Computed values

crystal  space group  case  functional  remark  result
bare (001) surface of C54-TiSi2  -  surface Ti atom (bonded to 9 Si, and to N of the adsorbate; 2.1 Å below the adsorbate-free surface's top heavy atom) beside reacted NF3 (split into N (on Si and Ti), F (on Si) and 2 × F (on Ti)), 0.64 nm⁻² coverage  r2SCAN on r2SCAN+rVV10 geometries  the thin slab distorts; the surface is metastable, as it has a lower form; other products may be lower  Bader charge of Ti (ground state) 1.31 e; Bader charge of Ti (with the core hole, counting its charge) 0.90 e
m-phase HfO2(001) contacted on both sides by Ti3AlC(001)  -  Ti atom (bonded to 1 H at 2.03 Å, 2 C at 2.10 to 2.11 Å and 2 Al at 2.80 to 2.96 Å; bonded to the added H; 4.1 Å into the electrode from the electrode's outer plane) at interstitial H (4.1 Å into the electrode from the electrode's outer plane) in a stack  r2SCAN meta-GGA  one small model of the interface; the stack's own moments are left out  Bader charge of Ti (ground state) 1.24 e
WSi2 (tungsten silicide)  No. 139  Ti diffusion by exchange with a vacancy, W-site substitutional–vacancy pair, vacancy also on the W site  r2SCAN meta-GGA  -  Bader charge of Ti (at the transition state) 1.17 e; magnetic moment of Ti (at the transition state) 0.0 μB; relaxation volume (at the transition state) 8.6 Å³; shortest Ti-Si distance (at the transition state) 2.45 Å; shortest Ti-W distance (at the transition state) 3.17 Å
bare TiN(100) surface  -  surface Ti atom (bonded to 5 N, and to O of the adsorbate; 0.1 Å below the adsorbate-free surface's top heavy atom) beside intact adsorbed EtOH, 0.86 nm⁻² coverage  r2SCAN on r2SCAN+rVV10 geometries  -  Bader charge of Ti (ground state) 1.87 e; Bader charge of Ti (with the core hole, counting its charge) 1.49 e
tetragonal SrTiO3  I4/mcm  Al on Ti's site, charge -1, atom: Ti with 6 O at 1.90 to 2.05 Å, 3.8 Å from the defect  r2SCAN meta-GGA  -  Bader charge of Ti (ground state) 2.28 e; change in the Bader charge of Ti (from the perfect crystal) -0.01 e
InAs (indium monoarsenide)  No. 216  Ti_In at the (110) APB, laterally displaced from the ideal structure, net charge +1 e (e > 0)  r2SCAN meta-GGA  -  Bader charge of Ti (on the site nearest the fault plane) 1.40 e; distance from Ti to its nearest atom (on the site nearest the fault plane) 2.455 Å; Bader charge of Ti (far from the fault) 1.55 e; distance from Ti to its nearest atom (far from the fault) 2.491 Å
Rh (elemental rhodium)  No. 225  Ti_Rh at the ISF on the (111) plane  r2SCAN meta-GGA  -  Bader charge of Ti (on the site nearest the fault plane) 1.54 e; distance from Ti to its nearest atom (on the site nearest the fault plane) 2.655 Å; Bader charge of Ti (far from the fault) 1.55 e; distance from Ti to its nearest atom (far from the fault) 2.669 Å; relaxation volume (far from the fault) 1.0 Å³
an extra Ti atom in amorphous TiSi  -  relaxed from the largest voids, mean over sites  r2SCAN meta-GGA  a learned potential made the glass  Bader charge of Ti (at the easiest hop's saddle) 0.91 e; Bader volume of Ti (at the easiest hop's saddle) 11.8 Å³; magnetic moment of Ti (at the easiest hop's saddle) 0.2 μB; distance from Ti to its nearest atom (at the easiest hop's saddle) 2.41 Å
Os (osmium)  No. 194  Ti replacing Os at the I2 fault, (0001) plane,  r2SCAN meta-GGA  -  Bader charge of Ti (on the site nearest the fault plane) 1.53 e; distance from Ti to its nearest atom (on the site nearest the fault plane) 2.712 Å; Bader charge of Ti (far from the fault) 1.51 e; distance from Ti to its nearest atom (far from the fault) 2.688 Å; relaxation volume (far from the fault) 1.2 Å³
anatase (titanium(IV) oxide)  -  complex formed by an O vacancy and a H interstitial defect, charge +1, atom: Ti with 6 O at 1.91 to 2.02 Å, 4.3 Å from the defect  r2SCAN meta-GGA  the H fills the vacancy  Bader charge of Ti (ground state) 2.33 e; change in the Bader charge of Ti (from the perfect crystal) 0.00 e
HfN (hafnium(III) nitride)  No. 225  interstitial Ti diffusion  r2SCAN meta-GGA  -  Bader charge of Ti (at the transition state) 0.96 e; magnetic moment of Ti (at the transition state) 0.0 μB; relaxation volume (at the transition state) 21.9 Å³; shortest Ti-N distance (at the transition state) 1.93 Å; shortest Ti-Hf distance (at the transition state) 2.09 Å
O-enriched TiN(001)/monoclinic ZrO2(010)/TiN(001) heterostructure (O excess of 5.5 nm⁻²)  -  Ti atom (bonded to 3 O at 1.88 to 2.54 Å and 4 N at 1.97 to 2.38 Å; 2.4 Å from the defect's centre; in the electrode's outer plane) at an N vacancy (in the electrode's outer plane) in a stack  r2SCAN meta-GGA  one small model of the interface; includes a wider rearrangement of the stack; atoms move off their sites  Bader charge of Ti (ground state) 2.07 e
TiN(111)–orthorhombic Hf0.5Zr0.5O2–TiN(111) sandwich structure with its oxygen content raised by 5.6 atoms/nm²  -  Ti atom (bonded to 3 N at 2.07 to 2.10 Å and 2 O at 2.15 to 2.37 Å; 2.1 Å from the defect's centre; in the electrode's outer plane that the polarization points away from) at an O vacancy (1.3 Å outside the electrode's outer plane that the polarization points away from) in a stack  r2SCAN meta-GGA  one small model of the interface; the oxide has a head-to-head domain wall  Bader charge of Ti (ground state) 1.42 e
am-InGaZnO4 with a surface OH concentration of 6.9 per nm²  -  Ti atom (in Cl3Ti; bonded to 3 Cl, and to 2 O of the surface) of the adsorbed product of the step O-H* + TiCl4 → O-TiCl3* + HCl, 0.86 nm⁻² coverage  r2SCAN on r2SCAN+rVV10 geometries  one small patch, and a learned potential made the glass; the surface is metastable, as it has a lower form; the product may have lower forms  Bader charge of Ti (ground state) 2.12 e
α-cristobalite SiO2 (101) with silanol number αOH = 4.9 nm⁻² (single silanols)  -  Ti atom (bonded to 4 Br, and to O of the surface) of intact adsorbed TiBr4, 0.61 nm⁻² coverage  r2SCAN on r2SCAN+rVV10 geometries  -  Bader charge of Ti (ground state) 1.90 e; Bader charge of Ti (with the core hole, counting its charge) 1.61 e; adsorbate's gain of Bader electrons with the core hole (which overstates the charge transfer) 0.12
Ir  Fm-3m  Ti migration by the vacancy mechanism, on Ir's site, paired with a vacancy of Ir  r2SCAN meta-GGA  -  Bader charge of Ti (at the transition state) 1.63 e; magnetic moment of Ti (at the transition state) 0.0 μB; relaxation volume (at the transition state) -1.1 Å³; shortest Ti-Ir distance (at the transition state) 2.64 Å